Calculated properties

an O vacancy with added H near the interface of amorphous SiO2 on amorphous InGaZnO4, 5.6 Å into the amorphous SiO2 from interface 2
functional: HSE06
remark: one site in one model; the passivant doesn't stay bonded at the defect; not checked against measurements
binding energy (positive if bound) relative to interstitial H 4.1 Å into the amorphous SiO2 (Fermi level at the VBM of amorphous InGaZnO4): -0.89 eV
binding energy (positive if bound) relative to interstitial H 4.1 Å into the amorphous SiO2 (Fermi level at mid-gap of amorphous InGaZnO4): -0.89 eV

reaction Mo((CH3)3CN)2* → Mo((CH3)3CN)* + (CH3)3CN* on Mo/Si-terminated tetragonal MoSi2(110)
functional: RPBE//rev-vdW-DF2
activation barrier from the adsorbed reactant: 1.62 eV

a-InGaO (In:Ga = 1:1), Ga atom (neighbours O at 1.85, 1.86, 2.04 and 2.12 Å; H at 1.67 Å; nearest metal Ga at 3.10 Å; 1.67 Å from the defect) at an O vacancy holding two H (charge +2; as one H on metal and a hydroxyl; the missing O was bonded to 2 In and 2 Ga; nearest metals Ga at 2.0 Å, In at 2.3 Å, Ga at 2.3 Å, In at 3.0 Å and In at 3.3 Å)
functional: r²SCAN ΔSCF
remark: not checked against measurements; a learned potential made the glass; without the cell's charged background, about 0.2 eV higher per unit of positive charge
core-level Ga 2p binding-energy shift (relative to its element's mean in the defect-free film): 0.14 eV

monoclinic HfO2 (space group P21/c), Ca on Hf's site next to a vacancy of O, charge 0, on the O site with 3 Hf at 2.04 to 2.14 Å, atom: Ca with 6 O at 2.19 to 2.34 Å, part of the defect
functional: r²SCAN ΔSCF
remark: such values missed their lab check, which had only other elements
core-level Ca 2p binding-energy shift (relative to Ca on Hf's site at charge -2): 0.99 eV
initial-state part of the Ca 2p shift (relative to Ca on Hf's site at charge -2): 1.04 eV
final-state (screening) part of the Ca 2p shift (relative to Ca on Hf's site at charge -2): -0.05 eV

amorphous In-Ga oxide (In:Ga = 1:5), 60 Ga atoms, defect-free, quenched sample 8
functional: r²SCAN
remark: such values missed their lab check; a learned potential made the glass
mean size of the quadrupole coupling C_Q of ⁷¹Ga (over all): 16.6 MHz
mean size of the quadrupole coupling C_Q of ⁷¹Ga (over the 34 bonded to 4 O): 18.0 MHz
mean size of the quadrupole coupling C_Q of ⁷¹Ga (over the 23 bonded to 5 O): 14.6 MHz
mean size of the quadrupole coupling C_Q of ⁷¹Ga (over the 3 bonded to 6 O): 14.9 MHz

reaction Co(CH2CHCH2)(CO)3* → Co(CH2CHCH2)(CO)2* + CO* on Co/Si-terminated CoSi(100) precovered with 6.4 Cl per nm², 1.56 nm² cell
functional: harmonic transition-state theory on RPBE//rev-vdW-DF2
remark: the surface itself rearranges; the layer rearranges into a higher form than its reference, and a lower one may exist; the barrier may be too high, as the path starts above the reactants' lowest state; the saddle has no imaginary mode on a rigid slab; may be too fast, as any rise to the separated fragments isn't counted; the reactant is unbound in this method, so this means little
log10 of the forward rate constant in s⁻¹ (200 °C): 4.0
log10 of the forward rate constant in s⁻¹ (300 °C): 5.6
log10 of the forward rate constant in s⁻¹ (400 °C): 6.7

GeAsSe (space group Pnna), Bi(Se)
functional: DD-RSH-CAM
remark: this method missed its lab check on levels
emission width at 300 K (hole capture at charge -1): 0.21 eV

amorphous In-Ga-Zn oxide (In:Ga:Zn = 1:3:6), O atom (bonded to 2 Ga and 1 Zn; 2.94 Å from the defect) at an O vacancy with one H 2.3 Å away (charge -1; as H on metal; the missing O was bonded to 1 Ga and 3 Zn; the metals nearest to the vacant site are Ga at 1.5 Å, Zn at 1.7 Å, Zn at 1.7 Å, Zn at 2.6 Å and In at 3.4 Å)
functional: r²SCAN
remark: such values missed their lab check; a learned potential made the glass; metals trap two of the electrons, and in HSE06 such forms are almost never as stable as charge +1
quadrupole coupling C_Q of ¹⁷O: 4.52 MHz
field-gradient asymmetry η: 0.53

α-cristobalite SiO2(101) with 4.9 single silanols per nm², reaction O-AlEt(OH)* + H2O → O-Al(OH)2* + C2H6 (co-reactant's ligand exchange; following O-H* + AlEt3 → O-AlEt2* + C2H6 and then O-AlEt2* + H2O → O-AlEt(OH)* + C2H6; the grafted Al is bonded to one O and one OH of the surface), 1.63 nm² cell
functional: transition-state theory on HSE06-D3(BJ)//r²SCAN+rVV10 with a CCSD(T) cluster correction
remark: r2SCAN+rVV10 missed its lab check on barriers
log10 of the rate constant of crossing the barrier in s⁻¹ (from the adsorbed state, 400 °C): 1.9

gallium(III) nitride, V(Ga)–Sn(Ga) complex, in its lowest form at each charge
functional: HSE06
remark: not checked against measurements
relaxation volume (charge 0): 8.5 Å³
slope of the formation energy with tensile biaxial strain in the (001) plane (charge 0): -180 meV/%
slope of the formation energy with tensile strain under uniaxial stress along [100] (charge 0, minimum over orientations): -64 meV/%
slope of the formation energy with tensile strain under uniaxial stress along [100] (charge 0, maximum over orientations): -56 meV/%

Ru(0001) precovered with 5.9 Cl/nm², with cyclo[CH2CHCHCHCHCH] adsorbed, 1.02 nm² cell
functional: optB88-vdW//rev-vdW-DF2
remark: the same calculation in rev-vdW-DF2 missed its lab check on clean surfaces
formation energy (against CH4(g) and H2(g)): 5.41 eV
change in adsorption energy from the clean surface (positive if weaker): 1.36 eV

F diffusion along the bcc W Σ5[001](210) STGB
functional: r²SCAN
remark: this method missed its lab check
segregation energy from its most stable site in bulk W (negative if bound): -3.45 eV